[r2SCAN meta-GGA] CoSi2 in Fm-3m, #225, cleavage through a sheet of Mo on Co sites in the (111) plane, fluorite-type, areal density 2.05 nm⁻² of Mo (1 in 4 primitive cells of the plane), charge-neutral, split between layers 1.53 Å apart, Si termination on both halves, Mo incorporated in the uncleaved crystal: QTAIM atomic charge q(Mo) = -0.09 e, shortest molybdenum-silicon distance = 2.401 Å, dilation normal to the plane of the sheet = 0.11 Å
[r2SCAN on r2SCAN+rVV10 geometries] bare wurtzite ZnO(10-10), Mo atom (bonded to 6 F, and to O of the surface) of intact adsorbed MoF6, coverage 0.75 per nm² (remark: at best metastable, as a reacted form is lower; a bond of the surface opens; less sure, as electrons probably drifted into a level that the hole pulls down): net Bader charge of the core-ionized molybdenum atom, core-hole charge included = 2.72 e, number of electrons gained by the adsorbate on core-hole formation from Bader analysis, which overestimates the charge transfer = 0.85
[r2SCAN meta-GGA] monoclinic-phase HfO2(010) between two Mo(110) electrodes, Mo atom (bonded to 1 H at 1.78 Å and 10 Mo at 2.69 to 3.15 Å; bonded to the added H; in the electrode's outer plane) at H on O's site (1.8 Å into the monoclinic HfO2(010) from the electrode's outer plane) in a stack (remark: one small model of the interface; atoms move off their sites): molybdenum net charge from Bader partitioning of the ground-state density = 0.07 e
[r2SCAN on r2SCAN+rVV10 geometries] clean Mo(110), surface Mo atom (bonded to H and 10 Mo, and to Si of the adsorbate; level with the adsorbate-free surface's top heavy atom) beside intact adsorbed SiH2, surface coverage 0.89 nm⁻² (remark: at best metastable, as a reacted form is lower): atoms-in-molecules (AIM) charge on Mo in the ground state = 0.12 e, net Bader charge of the core-ionized molybdenum atom, core-hole charge included = -0.37 e
[r2SCAN meta-GGA] an extra Mo atom in borophosphosilicate glass with three B and two P to 14 Si, charge +2, mean over cells' lowest sites (remark: the glass is a bond-switching model): electrons lost by Mo according to Bader charge analysis = 1.54 e, total magnetisation = 4 Bohr magnetons
[r2SCAN meta-GGA] molybdenite (MoS2) in P6_3/mmc, #194, Se-H pair (Se_S–H_i), 2H polytype, at the measured lattice, charge +1, atom: Mo with 5 S at 2.37 to 2.40 Å and 1 Se at 2.53 Å, 2.5 Å from the defect: QTAIM atomic charge of Mo in the ground state = 1.19 e, change in Mo Bader charge relative to the perfect crystal = -0.05 e
[r2SCAN on r2SCAN+rVV10 geometries] (0001)-oriented hexagonal La2O3 with a hydroxylated surface carrying 10.0 OH sites per nm², Mo atom (bonded to 2 O and 2 Cl, and to 2 O of the surface) of intact adsorbed MoO2Cl2, surface coverage 0.83 nm⁻² (remark: one of several forms of this termination; the surface is metastable, as it has a lower form; partly dissociated, with a bond stretched by over 18%; a bond of the surface opens; a little less sure, as it converged slowly): net Bader charge of the core-ionized molybdenum atom, core-hole charge included = 2.27 e, number of electrons gained by the adsorbate on core-hole formation from Bader analysis, which overestimates the charge transfer = 0.47
[r2SCAN meta-GGA] Ta5N6 in P6_3/mcm, #193, Mo at an interstitial site (Mo_i): QTAIM atomic charge q(Mo) = 1.18 e, magnetic moment on the Mo atom = 0 Bohr magnetons, trace of the relaxation volume tensor = 7.7 Å³, shortest molybdenum-nitrogen distance = 2.13 Å, shortest molybdenum-tantalum distance = 2.69 Å